Simulation summary

Compound & Symmetry & Theory & Lowest ω_opt(Γ) (< 0 if imaginary) [cm⁻¹] \\
\hline
Ba₂Cu₂MnO₂Se₂ & I4/mmm, tetragonal & DFT-PBEsol & 37.72 \\